Compound & Symmetry & Case & Theory & Remark & Residual resistivity ρ$_0$ [μΩ·cm] & Residual resistivity per unit defect concentration [μΩ cm per % of sites] \\
\hline
cubic IrAl & #221 & randomly located aluminum vacancy defects (V_Al), 6.1 defects per 100 lattice sites, i.e. 12% of the Al sublattice, static lattice, directionally averaged & r2SCAN + Kubo-Greenwood on PBEsol geometries & not checked against measurements; over 15% unsure, as the sampled cells differ; spin-orbit coupling, which is left out, would probably raise it & 19.6 & 3.2 \\
NiSi2 & Fm-3m & randomly placed C atoms on Si sites, 5.8 per 100 lattice sites, or 9% of the Si sites, atoms at rest, averaged over directions & PBEsol + Kubo-Greenwood & not checked against measurements; over 15% unsure, as the sampled cells differ; many defects may have changed form on relaxing & 91.5 & 16 \\